Calculated properties

* the aqueous cleavage of the Ge-Ge bond of Ge(GeH3)3-GeH3 (a cluster model of germanium) by NH2O⁻, 3 further explicit waters, etchant at 1 mol/L, direct path with no adduct: PBE0-D3(BJ)/SMD//B3LYP-D4 (remark: this method missed its lab check) Gibbs energy of the reactant complex relative to the separated reactants (25 °C) 25.9 kJ/mol, Gibbs energy of the intermediate relative to the separated reactants (with the bond broken and a new group on the center, 25 °C) 95.2 kJ/mol, Gibbs energy of the second transition state relative to the separated reactants (H transfer, 25 °C) 134.3 kJ/mol, Gibbs energy of the product complex relative to the separated reactants (25 °C) 75.4 kJ/mol